Computed values

With MACE-MPA-0 (machine-learned potential), we obtain for Fe2LaPN (Cmcm) a compression modulus of 117 GPa.
With GFN1-xTB (tight binding), we obtain for Pb7MgSe8 (C2/m) a compression modulus of 86 GPa.
Calculations on K2TeI2Br2 (Fmmm) with HSE06 yield a compression modulus of 9 GPa.
With GGA-PBEsol, we obtain for W8Ta2Ti (C2/m) a compression modulus of 278 GPa.
With PET-MAD-S 1.6 (machine-learned potential), we obtain for InY2N (Cmcm) a compression modulus of 85 GPa.
With SevenNet-0 (machine-learned potential), we obtain for Ir4Zr4SiGe3 (Pm) a compression modulus of 171 GPa.
With PET-OMAD-S (machine-learned potential), we obtain for Sn2SiSeS3 (Cm) a compression modulus of 22 GPa.
With PET-OMAD-S (machine-learned potential), we obtain for W3MoBa6O18 (R3) a compression modulus of 74 GPa.
Calculations on GaAu2Y3 (P4/mmm) with PET-OMat-S (machine-learned potential) yield a compression modulus of 74 GPa.
With GGA-PBEsol, we obtain for In2Pd4Ti3 (P-3m1) a compression modulus of 153 GPa.
Calculations on VZr6Sb2 (P-62m) with MACE-MPA-0 (machine-learned potential) yield a compression modulus of 104 GPa.
With SevenNet-l3i5 (machine-learned potential), we obtain for Ru3Co2Mn (Amm2) a compression modulus of 161 GPa.
With EAM (force field), we obtain for TaAu5 (P-62m) a compression modulus of 150 GPa.
With GGA-PBEsol, we obtain for MoW2Ta2 (R-3m) a compression modulus of 268 GPa.
Calculations on Ti2TaNi (P4/mmm) with MACE-MPA-0 (machine-learned potential) (remark: doubtful: it relaxed to a cell whose proportions differ from the given one's by over 8%) yield a compression modulus of 153 GPa.
As measured, CuInS2 (chalcopyrite, I-42d) has a bulk modulus of 71.1 GPa. Calculations on CuAu-type copper indium disulfide with vdW-DF3-opt1 yield a compression modulus of 75 GPa.
Calculations on Au3Na2RbSb2 (R-3m) with SevenNet-l3i5+D3(BJ) (machine-learned potential) yield a compression modulus of 30 GPa.
With PET-OMat-S (machine-learned potential), we obtain for Cd3SnPb2As3Sb3 (Cm) a compression modulus of 34 GPa.
With GGA-PBEsol, we obtain for MoW3 (Fm-3m) a compression modulus of 313 GPa.
With GGA-PBEsol, we obtain for WZnCd2O6 (P21/c) a compression modulus of 166 GPa.
With MACE-MPA-0 (machine-learned potential), we obtain for TlCdCsCl6 (P312) a compression modulus of 8 GPa.
Calculations on Cu2Ca2SrBaN2 (Amm2) with GGA-PBEsol yield a compression modulus of 46 GPa.
With LDA, we obtain for Po2Bi2S (R-3m) a compression modulus of 46 GPa.
Calculations on W6Si3C2N (P2) with PET-MAD-S 1.6 (machine-learned potential) yield a compression modulus of 273 GPa.